[HSE] Na3AsSe3 (P213): calculated direct band gap = 2.92 eV, calculated band gap including spin-orbit coupling = 2.76 eV
[HSE] BiAuMo₂O₈ (C2/m, #12): calculated direct band gap = 2.93 eV
[HSE] CsC₂N₃ (Pbcm, #57): calculated direct band gap = 5.60 eV, calculated band gap including spin-orbit coupling = 5.54 eV
[HSE06+D3] beta-As₂Te₃ (R3̄m, #166): calculated direct band gap = 0.28 eV, calculated band gap including spin-orbit coupling = 0.00 eV, theoretical density = 6.82 g cm⁻³, E_compound − E_competing phases = 10 meV/atom [experimental value: As2Te3 (C2/m): band gap = 1.0 eV (298 K); As2Te3 (amorphous): optical gap = 0.83 eV (298 K, from (αħω)^1/2 extrapolation); As2Te3 (monoclinic, C2/m): density = 6 g/cm³ (single crystal, 293 K)]